Simulation summary

DFT (PBE) predicts that a freestanding sheet of W2MoS6 (tungsten molybdenum sulfide) (space group Cm, #8) (1 layer thick) (remark: doubtful: it includes the strain energy of another functional's geometry) has a ΔEf of -0.86 eV per atom.
DFT (PBEsol) gives Li2NbVF6 (lithium niobium vanadium fluoride) (space group R3, #146) (remark: doubtful) a CBM effective mass of 2.72 m₀.
DFT-LDA gives a freestanding sheet of MoSTe (space group Cm, #8) (1 layer thick) (remark: doubtful) an electron affinity χ of 3.84 eV.
WC gives the (110) surface of rock-salt TiN (space group Fm-3m) (6.0 Å film) a N(E) within ~0.2 eV of EF of 0.535 states/eV per atom.
RPBE+D3 predicts that the Pb_Al defect (site 2 of 3) in Al3GaO6 (aluminum gallium oxide) (space group R3, #146) (1 of 12 replaced) has a net spin magnetic moment per cell of 0.990 Bohr magnetons and a largest local spin magnetic moment μ_spin of 0.242 Bohr magnetons.
DFT (PBE) predicts that a (11-20)-oriented surface of CuGaS2 (copper gallium sulfide) (space group P3m1, #156) (5.7 Å slab) has an ionization potential of 5.23 eV.
HSE06@PBE predicts that a (11-20) slab of GaAlN2 (gallium aluminum nitride) (roughly 8 Å in thickness, outermost Al sites occupied by In) has a calculated bandgap energy of 2.52 eV.
DFT (PBEsol) gives the V_Hf^× defect (8-fold site) in Hf5Ga3 intermetallic (space group P63/mcm, #193) (32 atoms/cell) an average displacement of first-nearest-neighbor atoms away from the defect site of -0.085 Å and a largest displacement magnitude among host-lattice atoms of 0.168 Å.
DFT (PBE) gives the Nb_Hf defect in HfTiTe4 (hafnium titanium telluride) (space group P-3m1, #164) (1 of 4 replaced) a N(E) within ~0.4 eV of EF of 0.419 states/eV per atom.
DFT (PBE) predicts that InAl3Sb4 (indium aluminum antimonide) (space group Pmm2, #25) has a bulk modulus of 46 GPa.
LAK gives a (11-20)-oriented surface of KBiS2 (potassium bismuth sulfide) (space group R-3m, #166) (6.1 Å slab) (remark: doubtful: it includes the strain energy of another functional's geometry) a surface energy γ of 0.60 J m-2.
DFT (PBEsol) gives a (110)-oriented surface of β-Sn (space group I41/amd, #141) (4.1 Å slab) a surface energy γ of 0.56 J m-2. When Sn (I41/amd) is measured, the mean surface energy is 0.685 J/m² (solid-vapour, at the melting point).
HSE06@PBE predicts that KMgAs (potassium magnesium arsenide) (space group P4/nmm, #129) has a calculated bandgap energy of 1.78 eV.
HSE06@PBE predicts that a (100)-oriented surface of HfGeO4 (space group Cmmm, #65) (6.6 Å slab) has an ionization potential of 9.32 eV.
Stillinger-Weber (force field) predicts that a (11-20)-oriented surface of Zn2Cd3S3Se2 (space group R3m, #160) (8.1 Å slab) has a surface energy γ of 0.90 J m-2.
DFT (PBEsol) predicts that the Ga_Zn defect in NaZnSb (sodium zinc antimonide) (space group P4/nmm, #129) (1 of 8 replaced) has a N(E) within ~0.4 eV of EF of 0.122 states/eV per atom.
DFT-LDA predicts that the Bi_Se defect (site 1 of 2) in epsilon-InSe (space group P-6m2, #187) (6.25% Bi-doped) (remark: doubtful) has a net spin magnetic moment per cell of 0.333 Bohr magnetons and a largest local spin magnetic moment μ_spin of 0.044 Bohr magnetons.
WC predicts that Ba2FeNbO6 (barium iron niobium oxide) (space group P4/mmm, #123) (remark: not the ground state) has a N(E) within ~0.4 eV of EF of 0.210 states/eV per atom, a spin polarization near EF of -39.91 % and a largest local spin magnetic moment μ_spin of 3.614 Bohr magnetons.
PET-OMat-S (machine-learned potential) predicts that PdAuSn8 (space group C222) has a Hill shear modulus of 15.58 GPa and a modulus of elasticity (Hill average) of 42.33 GPa.
AM05 gives a (110)-oriented surface of SiO2 (space group I-4, #82) (12.5 Å slab) a calculated bandgap energy of 3.89 eV. As measured, bulk SiO2 (amorphous, fused silica) has a band gap of 9.0 eV (298 K).
PBE+D3(BJ) predicts that a sheet of Hf3TiSSe7 (space group Cm) (1 layer) has a mean nearest-neighbour distance of 2.552 Å, a thickness t measured between outermost atomic centres of 3.215 Å, a lattice parameter along the a axis of 7.330 Å and a unit-cell edge length b of 12.68 Å.
rVV10 predicts that MgZnSe2 (magnesium zinc selenide) (space group P63mc, #186) has a directionally averaged hole effective mass (harmonic mean) of 0.309 m₀.
DFT (PBE) gives a (010)-oriented surface of AgCu2Sn intermetallic (space group P21/m, #11) (6.7 Å slab) a surface energy γ of 0.72 J m-2.
PW91+SOC gives a (0001)-oriented surface of Te (space group P3121, #152) (6.0 Å slab) an electron affinity χ of 5.56 eV. Experimentally, Te (P3121) has an electron affinity of 4.6 eV.
DFT (PBEsol) gives the Sr_Y defect in YNi5 intermetallic (space group P6/mmm, #191) (1 of 6 replaced) a lattice parameter along the a axis of 4.833 Å, a cell length c of 3.896 Å, an average of the 18 shortest interatomic distances from the doping site of 3.036 Å and a relative change in mean atomic volume of 1.020 %.
DFT (PBE) predicts that a (010)-oriented surface of WMoSi4 (tungsten molybdenum silicide) (space group Cmmm, #65) (15.7 Å slab) has a mean nearest-neighbour distance of 2.575 Å, a vertical distance between the film's topmost and bottommost nuclei of 14.25 Å and a shortest interatomic distance of 2.519 Å.
PW91 gives a (0001)-oriented surface of FeCo2 intermetallic (space group P-3m1, #164) (18.5 Å slab) a magnetic moment per atom of 1.95 Bohr magnetons per atom.
HSE06@PBE predicts that the (100) surface of Mg4ZnS5 (space group C2/m) (5.3 Å film) has an electron affinity χ of 3.29 eV.
vdW-DF-C09 gives a neutral Mo-on-W antisite (site 2 of 3) in W3MoTe8 (space group Pmm2) (24-atom cell, from the pure elements) (remark: doubtful: it includes the strain energy of another functional's geometry) a ΔEf of -0.71 eV.
HSE06 hybrid DFT gives the V_Si^× defect (site 2 of 3) in open-framework Si (Si24) (36 atoms/cell) (remark: doubtful) a net spin magnetic moment per cell of 2 Bohr magnetons.
DFT (PBE) predicts that LaNiBN (space group P4/nmm) has a calculated bandgap energy of 0.00 eV. Experimentally, LaNiBN (P4/nmm) has a band gap of 0 eV (a metal, no gap).
r2SCAN meta-GGA predicts that a freestanding sheet of In8Te4Se3S (remark: doubtful) has an ionization potential of 5.48 eV.